Calculated properties

With HSE06+D3(BJ), we obtain for Zn substituting for Ta in TaS2 (R-3m) (1 in 8) a D(E) averaged from about 0.4 eV below to about 0.4 eV above EF of 0.278 states/eV per atom. With GGA-PBEsol, we obtain for Ni incorporated on the Fe sublattice (Ni_Fe) in Fe1 V3 (Pm3̄n, #223) (1 in 8) a D(E) averaged from about 0.4 eV below to about 0.4 eV above EF of 0.859 states/eV per atom.